DFT results

When Ta(NMe2)5 adsorbed on bare Ge(100), with buckled dimers (p(2×2)) (not dissociated, surface concentration 0.78E14 cm-2) is calculated with r2SCAN+rVV10 (remark: partly dissociated, with a bond stretched by over 18%; at best metastable, as a reacted form is lower in r2SCAN+rVV10), the Bader charge on the adsorbate (net, positive for electron loss) is 0.12 e and the ΔE_vac on adsorption is -1.85 eV.